Calculated properties

The (10-10) face of HfNbAlC (P-3m1, no. 164) (8.3 Å film) was studied in r2SCAN (remark: doubtful: it includes the strain energy of another functional's geometry), where its surface energy equals 2.68 J/m2.